First-principles data

| crystal | symmetry | case | method | remark | top zone-centre optical mode [cm^-1] |
|---|---|---|---|---|---|
| Al2PSb | R3m | -0.8% biaxial strain in the (11-20) plane | PET-OMAD-S (machine-learned potential) | without LO-TO splitting | 417 |